compound, case, method, remark, IR intensity per cell with the field normal to the surface [km/mol]
α-cristobalite SiO2(101) slab bearing 4.9 single silanols (≡Si-OH) per square nanometer of surface, "band of the Si-O stretch of OH bonded to Si (mixed with the motion of the slab's own bonds; bend of OH bonded to Si; 7 modes per cell) at the reacting site before the step Hf-O-H* + HfCl4 → Hf-O-HfCl3* + HCl (earlier: HfCl4 binds at O-H and loses Cl as HCl, then H2O replaces the grafted group's Cl with OH, releasing HCl (three times)), cell covering 1.6 square nanometres", GGA-PBEsol, not checked against measurements, 360